Relaxed structures from a DFT study of S on As's site next to a vacancy of As in InGaAs2 (P-4m2); In and Ga in alternate (001) planes (the real alloy is mostly random)

They can include metastable forms, forms that only their symmetry keeps from distorting, and reference structures, such as a clean host or a free molecule. Many lattices were held, and may come from another functional. Learned potentials proposed many of the starting structures, and made any amorphous part.

A supercell with the defect (106 As, 54 Ga, 54 In and 1 S atoms), relaxed in r2SCAN:
215
Lattice="12.459 -12.459 0 12.459 12.459 0 0 0 17.7673" pbc="T T T"
In 8.323 -8.322 0.037
In 0.008 0.006 -0.001
In 4.154 0.003 0.004
In 16.622 0.008 0.012
In 8.289 4.132 0.005
In 12.479 4.176 0.004
In 8.269 -0.053 0.085
In 12.503 0.022 0.053
As 8.408 -6.071 1.405
As 12.429 -6.135 1.506
As 12.458 -10.371 1.601
As 16.594 -6.217 1.592
As 4.238 -2.082 1.59
S 8.323 -2.103 1.648
As 16.583 -2.075 1.609
As 20.764 -2.096 1.609
As 12.413 -2.047 1.643
As 20.764 2.046 1.617
As 4.152 2.087 1.604
As 8.305 2.061 1.636
As 12.463 2.114 1.627
As 16.62 2.092 1.606
As 8.303 6.216 1.608
As 16.658 6.243 1.57
As 12.483 6.252 1.606
As 12.496 10.386 1.604
Ga 6.331 -6.171 2.826
Ga 10.378 -6.246 2.869
Ga 14.494 -6.206 2.901
Ga 2.131 -2.084 2.943
Ga 14.575 6.245 2.938
Ga 14.53 -10.382 2.953
Ga 18.675 -6.219 2.951
Ga 14.511 -2.065 2.974
Ga 18.676 -2.082 2.955
Ga 6.307 -2.031 2.968
Ga 10.333 -2.025 2.986
Ga 6.217 2.095 2.971
Ga 10.389 2.092 2.98
Ga 14.549 2.093 2.964
Ga 18.695 2.077 2.963
Ga 22.845 2.066 2.959
Ga 10.393 6.237 2.952
Ga 10.4 10.373 2.951
As 18.739 4.208 4.242
As 10.385 -8.296 4.283
As 14.519 -8.287 4.279
As 10.36 -4.154 4.26
As 14.515 -4.155 4.302
As 18.674 -4.153 4.318
As 6.288 -4.137 4.264
As 2.096 -0.006 4.301
As 6.245 0.028 4.33
As 10.359 0.03 4.345
As 14.529 0.015 4.317
As 18.675 -0.005 4.317
As 22.85 -0.012 4.311
As 6.216 4.171 4.318
As 10.387 4.17 4.322
As 14.564 4.175 4.305
As 10.392 8.305 4.315
As 14.566 8.309 4.304
In 8.318 -8.311 5.896
In 12.453 -8.306 5.899
In 16.583 -8.29 5.912
In 8.332 -4.155 5.915
In 16.586 -4.162 5.917
In 4.202 -4.142 5.882
In 12.426 -4.147 5.889
In 20.762 -4.149 5.915
In 0.017 -0.012 5.908
In 4.152 0.011 5.931
In 12.461 0.006 5.93
In 16.598 -0.013 5.927
In 20.764 -0.011 5.909
In 8.299 4.176 5.922
In 12.483 4.17 5.912
In 16.665 4.18 5.879
In 12.482 8.31 5.908
In 8.298 0.03 5.963
As 12.469 -10.388 7.513
As 8.309 -6.238 7.515
As 12.452 -6.226 7.508
As 16.59 -6.228 7.541
As 4.167 -2.08 7.516
As 8.306 -2.077 7.528
As 12.453 -2.083 7.521
As 16.591 -2.091 7.535
As 20.757 -2.08 7.531
As 4.143 2.095 7.536
As 12.457 2.093 7.526
As 16.61 2.089 7.493
As 20.767 2.07 7.513
As 8.297 6.242 7.538
As 12.464 6.239 7.528
As 16.629 6.245 7.504
As 12.466 10.378 7.527
As 8.297 2.112 7.553
Ga 14.524 -10.377 8.902
Ga 10.382 -6.255 8.866
Ga 6.235 -6.237 8.87
Ga 14.511 -6.236 8.899
Ga 18.672 -6.232 8.89
Ga 2.088 -2.087 8.874
Ga 6.233 -2.087 8.883
Ga 10.383 -2.081 8.873
Ga 14.516 -2.096 8.895
Ga 18.673 -2.091 8.883
Ga 6.217 2.091 8.901
Ga 10.384 2.097 8.889
Ga 14.54 2.089 8.87
Ga 18.676 2.052 8.853
Ga 22.851 2.058 8.868
Ga 10.382 6.23 8.885
Ga 14.548 6.23 8.87
Ga 10.381 10.372 8.879
As 10.391 -8.328 10.225
As 6.235 -4.16 10.237
As 10.386 -4.165 10.21
As 18.664 -4.162 10.248
As 2.096 -0.014 10.237
As 6.226 -0.007 10.242
As 10.39 0.001 10.226
As 14.547 0 10.23
As 18.674 -0.016 10.232
As 22.845 -0.016 10.236
As 18.66 4.124 10.192
As 14.538 4.157 10.238
As 10.378 8.3 10.243
As 14.548 8.301 10.234
As 14.491 -8.301 10.276
As 14.497 -4.165 10.272
As 6.2 4.162 10.264
As 10.378 4.162 10.257
In 4.162 -4.161 11.849
In 8.329 -4.219 11.825
In 8.32 0.005 11.831
In 12.465 0.027 11.829
In 20.756 -0.037 11.836
In 20.738 4.071 11.774
In 16.622 4.154 11.846
In 8.29 8.288 11.844
In 12.467 8.302 11.838
In 12.474 12.439 11.837
In 12.409 -8.267 11.916
In 16.577 -8.291 11.878
In 12.406 -4.217 11.881
In 16.588 -4.166 11.864
In 4.161 -0.008 11.87
In 16.61 -0.009 11.863
In 8.288 4.16 11.857
In 12.465 4.167 11.857
As 12.462 -10.407 13.445
As 8.25 -6.328 13.359
As 8.335 -2.116 13.445
As 20.766 2.034 13.436
As 16.536 -6.218 13.5
As 4.198 -2.093 13.471
As 12.472 -2.082 13.45
As 16.589 -2.087 13.473
As 20.761 -2.106 13.46
As 4.16 2.071 13.474
As 8.307 2.069 13.46
As 12.452 2.079 13.466
As 16.614 2.077 13.455
As 8.276 6.227 13.473
As 12.459 6.24 13.469
As 16.61 6.231 13.46
As 12.481 10.366 13.46
As 12.284 -6.213 13.582
Ga 10.403 -1.727 14.661
Ga 14.528 -10.386 14.813
Ga 6.247 -6.209 14.783
Ga 14.421 -6.2 14.84
Ga 18.643 -6.23 14.821
Ga 2.109 -2.094 14.812
Ga 6.275 -2.14 14.842
Ga 18.678 -2.094 14.814
Ga 22.845 1.96 14.797
Ga 6.239 2.058 14.829
Ga 10.372 2.13 14.821
Ga 14.54 2.083 14.81
Ga 18.7 2.074 14.807
Ga 10.37 6.232 14.81
Ga 14.547 6.238 14.815
Ga 10.391 10.327 14.808
Ga 14.528 -2.09 14.859
Ga 10.129 -6.317 14.972
As 10.355 -8.478 16.148
As 18.724 4.158 16.146
As 14.501 -8.304 16.161
As 6.578 -4.175 16.198
As 18.614 -4.159 16.186
As 14.294 -4.131 16.23
As 22.846 -0.082 16.165
As 2.086 -0.008 16.159
As 6.248 -0.045 16.179
As 14.539 0.012 16.17
As 18.688 -0.009 16.159
As 6.213 4.142 16.169
As 10.382 4.176 16.184
As 14.548 4.157 16.162
As 10.401 8.278 16.184
As 14.663 8.306 16.186
As 10.375 0.079 16.257
In 9.246 -4.653 16.914
In 4.389 -4.152 17.728
In 11.981 -3.986 17.674
In 16.651 4.155 17.742
In 12.414 -8.288 17.759
In 16.579 -8.298 17.759
In 20.737 -4.168 17.759
In 16.469 -4.142 17.754
In 20.765 -0.022 17.765
In 12.532 8.318 17.753
